Computed values

NO adsorbed on Cu(111), cell cross-section 0.9 nm^2
functional: RPBE//rev-vdW-DF2
remark: lies above a mixture of thinner and denser layers in rev-vdW-DF2
mean adsorption energy per adsorbate (negative if bound) (15.5 per nm²): -0.11 eV

acetic acid adsorbed on bare MgO(100), coverage 0.71 per nm², intact
functional: r2SCAN+rVV10
remark: at best metastable, as a reacted form is lower in r2SCAN+rVV10
deformation energy of the surface: 0.10 eV
deformation energy of the adsorbate: 0.03 eV
interaction energy of the deformed adsorbate and surface: -0.75 eV
nonlocal dispersion term of the adsorption energy: -0.20 eV